Compound & System & Theory & Remark & Result \\
\hline
amorphous InGaZnO4 & O atom (bonded to 2 In and 2 Zn; 3.96 Å from the defect) at an O vacancy (charge 0; the missing O was bonded to 1 In and 3 Zn; nearest metals In at 1.5 Å, Zn at 2.0 Å, Zn at 2.1 Å, Zn at 2.2 Å and Ga at 3.9 Å) & r2SCAN & such values missed their lab check; a learned potential made the glass & quadrupole coupling C_Q of ¹⁷O 3.18 MHz; field-gradient asymmetry η 0.34 \\
a-InGaZnO (In:Ga:Zn = 3:2:1) & O atom (bonded to 2 In, 1 Ga and 1 Zn at 1.96 to 2.19 Å), undefected host, quenched structure no. 2 & r2SCAN & such values missed their lab check; a learned potential made the glass & quadrupole coupling C_Q of ¹⁷O 1.85 MHz; field-gradient asymmetry η 0.69 \\
a-InGaZnO (In:Ga:Zn = 4:1:1) & O atom (bonded to 3 In; 3.09 Å from the defect) at an O vacancy holding two H (charge 0; as two H on metals; the missing O was bonded to 3 In and 1 Zn; nearest metals In at 2.1 Å, In at 2.1 Å, In at 2.1 Å, In at 3.3 Å and In at 3.8 Å) & LAK on r²SCAN geometries & such values missed their lab check; a learned potential made the glass; includes a lasting rearrangement of the glass & quadrupole coupling C_Q of ¹⁷O 2.38 MHz \\
a-InGaZnO (In:Ga:Zn = 1:2:1) & O atom (bonded to 2 In, 1 Ga and 1 Zn; 3.92 Å from the defect) at interstitial H (charge +1; as a hydroxyl; nearest metals Ga at 2.5 Å, Ga at 2.5 Å, In at 2.6 Å, Ga at 2.9 Å and Ga at 3.3 Å) & r2SCAN & such values missed their lab check; a learned potential made the glass & quadrupole coupling C_Q of ¹⁷O 1.80 MHz; field-gradient asymmetry η 0.71 \\
a-InGaZnO (In:Ga:Zn = 4:2:3) & O atom (bonded to 1 In, 1 Ga and 2 Zn; 3.20 Å from the defect) at an O vacancy (charge 0; the missing O was bonded to 1 In, 1 Ga and 1 Zn; nearest metals Ga at 1.5 Å, In at 1.7 Å, Zn at 2.3 Å, In at 3.2 Å and Zn at 3.4 Å) & HSE06 on r²SCAN geometries & such values missed their lab check; a learned potential made the glass & quadrupole coupling C_Q of ¹⁷O 2.40 MHz \\
a-InGaZnO (In:Ga:Zn = 1:3:2) & O atom (bonded to 1 In, 1 Ga and 2 Zn; 3.98 Å from the defect) at an O vacancy holding one H (charge +1; as H on metal; the missing O was bonded to 1 In and 2 Ga; nearest metals Ga at 1.9 Å, Ga at 1.9 Å, In at 2.7 Å, Zn at 3.4 Å and In at 3.5 Å) & HSE06 on r²SCAN geometries & such values missed their lab check; a learned potential made the glass & quadrupole coupling C_Q of ¹⁷O -1.36 MHz \\
a-InGaZnO (In:Ga:Zn = 1:1:4) & O atom (bonded to 1 In and 3 Zn; 3.30 Å from the defect) at an O vacancy holding one H (charge +1; as H on metal; the missing O was bonded to 4 Zn; nearest metals Zn at 2.1 Å, Zn at 2.3 Å, Zn at 2.4 Å, Zn at 2.6 Å and Zn at 3.3 Å) & HSE06 on r²SCAN geometries & such values missed their lab check; a learned potential made the glass; includes a lasting rearrangement of the glass; the sign means little, as η is near 1 & quadrupole coupling C_Q of ¹⁷O 2.04 MHz \\
a-InGaZnO (In:Ga:Zn = 2:2:1) & O atom (bonded to 3 In and 1 Zn; 3.79 Å from the defect) at interstitial H (charge -1; as a hydroxyl; nearest metals In at 2.6 Å, Ga at 2.7 Å, In at 2.8 Å, In at 2.9 Å and In at 2.9 Å) & LAK on r²SCAN geometries & such values missed their lab check; a learned potential made the glass; the structure isn't a minimum in HSE06; metals trap two of the electrons, and in HSE06 such forms are almost never as stable as charge +1; includes a lasting rearrangement of the glass & quadrupole coupling C_Q of ¹⁷O 2.07 MHz \\
a-GaZnO (Ga:Zn = 5:1) & O atom (bonded to 3 Ga; 3.95 Å from the defect) at an O vacancy (charge 0; the missing O was bonded to 2 Ga and 2 Zn; nearest metals Zn at 1.6 Å, Ga at 1.6 Å, Zn at 2.2 Å, Ga at 2.3 Å and Ga at 3.2 Å) & LAK on r²SCAN geometries & such values missed their lab check; a learned potential made the glass; the sign means little, as η is near 1 & quadrupole coupling C_Q of ¹⁷O 3.78 MHz \\
a-GaZnO (Ga:Zn = 2:1) & O atom (bonded to 2 Ga and 2 Zn; 2.68 Å from the defect) at interstitial H (charge -1; as a hydroxyl; nearest metals Zn at 2.4 Å, Zn at 2.5 Å, Zn at 2.6 Å, Zn at 2.8 Å and Ga at 2.8 Å) & LAK on r²SCAN geometries & such values missed their lab check; a learned potential made the glass; metals trap two of the electrons, and in HSE06 such forms are almost never as stable as charge +1; includes a lasting rearrangement of the glass & quadrupole coupling C_Q of ¹⁷O -3.55 MHz \\
a-InGaZnO (In:Ga:Zn = 3:1:2) & O atom (bonded to 4 In at 2.16 to 2.23 Å), undefected host, quenched structure no. 6 & r2SCAN & such values missed their lab check; a learned potential made the glass & quadrupole coupling C_Q of ¹⁷O 2.85 MHz; field-gradient asymmetry η 0.66 \\
amorphous In-Zn oxide (In:Zn = 1:3) & O atom (bonded to 2 In and 1 Zn; to 3 In and 1 Zn without the defect; 2.44 Å from the defect) at an O vacancy holding one H (charge +1; as H on metal; the missing O was bonded to 2 In and 1 Zn; nearest metals Zn at 1.8 Å, In at 2.1 Å, Zn at 2.7 Å, In at 2.7 Å and Zn at 2.9 Å) & LAK on r²SCAN geometries & such values missed their lab check; a learned potential made the glass; includes a lasting rearrangement of the glass & quadrupole coupling C_Q of ¹⁷O 3.44 MHz \\
In2O3 in the amorphous state & O atom (bonded to 4 In; 3.48 Å from the defect) at interstitial H (charge +1; as a hydroxyl; nearest metals In at 2.5 Å, In at 2.6 Å, In at 2.7 Å, In at 2.7 Å and In at 2.7 Å) & r2SCAN & such values missed their lab check; a learned potential made the glass & quadrupole coupling C_Q of ¹⁷O -2.38 MHz; field-gradient asymmetry η 0.86 \\
a-InGaO (In:Ga = 1:2) & O atom (bonded to 3 Ga at 1.88 to 1.96 Å), undefected host, quenched structure no. 1 & r²SCAN with semicore states & such values missed their lab check; a learned potential made the glass & quadrupole coupling C_Q of ¹⁷O 6.14 MHz \\
a-InGaZnO (In:Ga:Zn = 2:3:1) & O atom (bonded to 2 In and 2 Ga at 1.90 to 2.37 Å), undefected host, quenched structure no. 2 & r2SCAN & such values missed their lab check; a learned potential made the glass & quadrupole coupling C_Q of ¹⁷O -2.88 MHz; field-gradient asymmetry η 0.85 \\
a-InGaZnO (In:Ga:Zn = 1:3:6) & O atom (bonded to 1 In, 1 Ga and 1 Zn; 3.93 Å from the defect) at interstitial H (charge -1; as a hydroxyl; nearest metals Zn at 2.4 Å, Zn at 2.4 Å, Zn at 2.6 Å, Ga at 2.7 Å and Ga at 2.8 Å) & LAK on r²SCAN geometries & such values missed their lab check; a learned potential made the glass; metals trap two of the electrons, and in HSE06 such forms are almost never as stable as charge +1; includes a lasting rearrangement of the glass & quadrupole coupling C_Q of ¹⁷O 4.93 MHz \\
amorphous In-Ga oxide (In:Ga = 1:1) & O atom (bonded to 1 In and 2 Ga at 1.87 to 2.14 Å), defect-free, quenched sample 3 & HSE06 on r²SCAN geometries & such values missed their lab check; a learned potential made the glass & quadrupole coupling C_Q of ¹⁷O 6.65 MHz \\
a-InZnO (In:Zn = 1:5) & O atom (bonded to 1 In and 3 Zn at 1.92 to 2.25 Å) (the higher in coupling of 2 such), undefected host, quenched structure no. 1 & LAK on r²SCAN geometries & such values missed their lab check; a learned potential made the glass & quadrupole coupling C_Q of ¹⁷O -1.47 MHz \\
a-InGaZnO (In:Ga:Zn = 10:1:1) & O atom (bonded to 4 In; 3.73 Å from the defect) at an O vacancy (charge +2; the missing O was bonded to 3 In; nearest metals In at 2.3 Å, In at 2.3 Å, In at 2.5 Å, In at 3.1 Å and In at 3.2 Å) & HSE06 on r²SCAN geometries & such values missed their lab check; a learned potential made the glass & quadrupole coupling C_Q of ¹⁷O -2.64 MHz \\
a-InGaO (In:Ga = 3:1) & O atom (bonded to 4 In; 3.28 Å from the defect) at an O vacancy (charge 0; the missing O was bonded to 2 In and 1 Ga; nearest metals Ga at 1.6 Å, In at 2.0 Å, In at 2.2 Å, Ga at 3.0 Å and In at 3.5 Å) & r2SCAN & such values missed their lab check; a learned potential made the glass; the sign means little, as η is near 1 & quadrupole coupling C_Q of ¹⁷O -1.74 MHz; field-gradient asymmetry η 0.91 \\
amorphous In-Zn oxide (In:Zn = 2:1) & O atom (bonded to 3 In and 1 Zn at 1.99 to 2.20 Å), defect-free, quenched sample 1 & r2SCAN & such values missed their lab check; a learned potential made the glass & quadrupole coupling C_Q of ¹⁷O 1.84 MHz; field-gradient asymmetry η 0.86 \\
amorphous In-Zn oxide (In:Zn = 5:1) & O atom (bonded to 3 In at 2.11 to 2.18 Å), defect-free, quenched sample 1 & r²SCAN with semicore states & such values missed their lab check; a learned potential made the glass & quadrupole coupling C_Q of ¹⁷O 4.24 MHz \\
a-InGaZnO (In:Ga:Zn = 5:1:6) & O atom (bonded to 2 In and 2 Zn at 1.97 to 2.25 Å), undefected host, quenched structure no. 1 & LAK on r²SCAN geometries & such values missed their lab check; a learned potential made the glass & quadrupole coupling C_Q of ¹⁷O -2.10 MHz \\
a-InZnO (In:Zn = 1:2) & O atom (bonded to 1 In and 3 Zn at 1.97 to 2.20 Å), undefected host, quenched structure no. 1 & LAK on r²SCAN geometries & such values missed their lab check; a learned potential made the glass & quadrupole coupling C_Q of ¹⁷O -1.84 MHz \\